1. tetragonal strontium stannate, at 2.5 GPa: r²SCAN length of lattice vector a 5.654 Å, c-axis lattice parameter 8.208 Å, crystallographic density D_x 6.438 g/cc, average nearest-neighbor distance 2.154 Å [lab value: SrSnO3 (orthorhombic, Pnma) at ambient pressure: density 6.56 g/cm³ (powder, X-ray density)]